At the DFT (PBE) level, Fe3GeTe2 in P63/mmc shows an E$_{form}$ of -0.12 eV atom⁻¹.
According to r²SCAN+rVV10, Mg$_{2}$HfSe$_{4}$ in No. 227 has an E$_{form}$ of -1.35 eV atom⁻¹.
According to DFT (r2SCAN), LiTiO$_{2}$ in No. 141 has an E$_{form}$ of -2.87 eV atom⁻¹.
At the r²SCAN+U level, MnSn2F6 in P21/c shows an E$_{form}$ of -2.57 eV atom⁻¹.
According to vdW-DF-cx, h-boron nitride has an E$_{form}$ of -1.32 eV atom⁻¹. In experiments on it, the formation enthalpy is -254.4 kJ/mol (hexagonal, 298 K).
According to r²SCAN+U, Ac$_{2}$NiMnO$_{6}$ in No. 12 has an E$_{form}$ of -2.84 eV atom⁻¹.
According to DFT (PBE), LiYNi$_{2}$P$_{2}$ in No. 164 has an E$_{form}$ of -0.98 eV atom⁻¹.
According to DFT (r2SCAN), Ba$_{2}$ZrO$_{3}$F$_{2}$ in No. 129 has an E$_{form}$ of -3.72 eV atom⁻¹.
At the r²SCAN+U level, Hg$_{2}$FeWO$_{6}$ in No. 44 shows an E$_{form}$ of -1.36 eV atom⁻¹.
At the DFT (r2SCAN) level, Ba$_{5}$AuSb$_{3}$ in No. 193 shows an E$_{form}$ of -1.24 eV atom⁻¹.
According to r²SCAN+U, CoTcO$_{3}$ in No. 161 has an E$_{form}$ of -1.55 eV atom⁻¹.
According to DFT (PBE), LaNiAs in No. 187 has an E$_{form}$ of -1.06 eV atom⁻¹.
At the DFT (r2SCAN) level, LiAgZnF$_{6}$ in No. 163 shows an E$_{form}$ of -2.09 eV atom⁻¹.
At the DFT (PBE) level, EuCo2Ni2B4 in P-4 shows an E$_{form}$ of -0.39 eV atom⁻¹.
According to DFT (r2SCAN), MgCo5Al4 in C2/m has an E$_{form}$ of -0.37 eV atom⁻¹.
According to DFT (r2SCAN), Al$_{7}$C$_{3}$N$_{3}$ in No. 186 has an E$_{form}$ of -0.76 eV atom⁻¹.